Calculated properties

MnCo₂PtN in P4/mmm / r2SCAN / Mn 3d partial density of states at the Fermi level per eV per Mn atom: 0.28 / Co 3d partial density of states at the Fermi level per eV per Co atom: 0.85 / Pt 5d partial density of states at the Fermi level per eV per Pt atom: 0.28 / N 2p partial density of states at the Fermi level per eV per N atom: 0.18
La₄Te₃S₄ in C2/m / r2SCAN+rVV10 shifted to the HSE06 gap / refractive index nb at 589 nm: 2.68 / refractive index (589 nm, 50° from c): 2.77 / n(589 nm) at 40° from the a axis: 3.35
LaY₂InN in P4/mmm / r2SCAN / ρλ along the worst axis: 25.4 ×10⁻¹⁶ Ω m²
K₂NiTe₂ in Immm / r2SCAN+rVV10 / Ni NQCC (absolute value): 46.4 MHz / maximum nickel nuclear quadrupole resonance (NQR) frequency: 23.2 MHz / EFG Vzz (Te): -22.5 ×10²¹ V/m² / EFG asymmetry (Te): 0.00
TiIr₂Al₈ in Immm / r2SCAN / average QTAIM charge of Ti: 0.77 e / average QTAIM charge of Ir: -4.90 e / average QTAIM charge of Al: 1.13 e
Ba2Cu3ZnGe4 in P-4m2 / r2SCAN / free-carrier plasma frequency: 4.73 eV / RMS Fermi velocity: 6.53 ×10⁵ m/s / bulk resistivity × electron mean free path: 14.9 ×10⁻¹⁶ Ω m² / minimum plasma frequency: 3.13 eV / largest intraband plasma frequency: 5.35 eV / best-axis ρλ: 11.6 ×10⁻¹⁶ Ω m²
Mo₁₅S₁₉ in P6₃/m / r2SCAN / free-carrier plasma frequency: 0.89 eV / RMS Fermi velocity: 1.11 ×10⁵ m/s / bulk resistivity × electron mean free path: 82.9 ×10⁻¹⁶ Ω m² / minimum plasma frequency: 0.47 eV / largest intraband plasma frequency: 1.04 eV / best-axis ρλ: 64.4 ×10⁻¹⁶ Ω m²
KNaCe₂Br₈ in P2/m / r2SCAN+U shifted to the HSE06 gap / zero-frequency electronic refractive index: 1.65 / high-frequency dielectric constant: 2.73 / real refractive index (589 nm): 1.67 / double refraction at long wavelengths: 0.067 / birefringence Δn at 589 nm: 0.073 / Abbe coefficient: 45